Computed values

crystal; system; method; remark; thermochemical threshold at 0 K [eV]
the gas-phase ion-pair formation e⁻ + Si(allyl)Me3 → Si(allyl)Me2⁺ + CH3⁻ + e⁻; -; CCSD(T)//ωB97X-D3(BJ); not checked against measurements; 9.77
the gas-phase dissociative ionization e⁻ + SH(OEt) → SH + OEt⁺ (rearranged) + 2 e⁻; -; r2SCAN-D4//ωB97X-D3(BJ); not checked against measurements; 8.74
gas-phase EI fragmentation pathway PCl₄ + e⁻ → PCl₃ + Cl⁺ + 2e⁻; -; B2GP-PLYP-D3(BJ)//ωB97X-D3(BJ); not checked against measurements; 13.80
gas-phase dissociative attachment (e + WO₂(NH₂)₂ → NH₂⁻ + WO₂(NH₂)); -; PBE0-D3(BJ)//ωB97X-D3(BJ); not checked against measurements; 3.74
gas-phase dissociative ionization e⁻ + Zn(NHMe) → Zn + NHMe⁺ (rearranged) + 2 e⁻; -; PBE0-D3(BJ)//ωB97X-D3(BJ); not checked against measurements; 6.75
the gas-phase ion-pair formation e⁻ + Rh(MeCp)(cod) → Rh(MeCp)⁻ + cod⁺ + e⁻; cod: 1,5-cyclooctadiene; ωB97M-V//ωB97X-D3(BJ); "not checked against measurements; the double hybrid and the other functionals disagree"; 11.49
dissociation of an isolated MoOF₄ molecule into MoF₄ and O⁻ upon capture of a free electron; -; r2SCAN-D4//ωB97X-D3(BJ); not checked against measurements; 4.82
MoBr(CO)⁺ + CO + 2e⁻ channel in electron ionization of gas-phase MoBr(CO)₂; -; CCSD(T)//ωB97X-D3(BJ); "not checked against measurements; a ground state's spin is unsure"; 9.22
gas-phase dissociative electron attachment e⁻ + Mo(NtBu)2(NH2) → Mo(NtBu)2⁻ + NH2; -; r2SCAN-D4//ωB97X-D3(BJ); not checked against measurements; 2.69
gas-phase dissociative attachment (e + V(SiH₃)₃ → SiH₃⁻ + V(SiH₃)₂); -; CCSD(T)//ωB97X-D3(BJ); "not checked against measurements; some of this molecule's thresholds have a large triples correction"; 0.39
reaction GaH₃(C₂H₄)(g) + e⁻ → GaH₂(C₂H₄)⁺(g) + H⁻(g) + e⁻; -; B2GP-PLYP-D3(BJ)//ωB97X-D3(BJ); not checked against measurements; 8.91
the gas-phase dissociative electron attachment e⁻ + CF3COOH → CF3CO2 + H⁻; parent molecule: trifluoroacetic acid; PBE0-D3(BJ)//ωB97X-D3(BJ); not checked against measurements; 4.01
NO⁻ formation via Ir atom loss upon electron attachment to gas-phase Ir(NO); -; r2SCAN-D4//ωB97X-D3(BJ); "not checked against measurements; includes a large, rough spin-orbit shift"; 2.89
the gas-phase dissociative electron attachment e⁻ + MoCpCl2 → MoCl2⁻ + Cp; -; B2GP-PLYP-D3(BJ)//ωB97X-D3(BJ); not checked against measurements; 1.60
the gas-phase dissociative ionization e⁻ + n-C5H12 → CH3CHCH2CH2CH3 + H⁺ + 2 e⁻; parent molecule: pentane; B2GP-PLYP-D3(BJ)//ωB97X-D3(BJ); this method's mean absolute error is over its lab check's limit; 17.66
reaction IrF₂Cl₂(g) + e⁻ → IrF₂Cl⁺(g) + Cl⁻(g) + e⁻; -; ωB97M-V//ωB97X-D3(BJ); "not checked against measurements; a ground state's spin is unsure"; 9.33